An O atom (bonded to 1 In, 2 Ga and 1 Zn at 1.89 to 2.26 Å) in a-InGaZnO4 at a low density of 4.75 g/cm³ (quenched sample no. 1, free of defects) was studied in HSE06 on r²SCAN geometries (remark: such values missed their lab check; a learned potential made the glass), where its C_Q(¹⁷O) equals -1.89 MHz.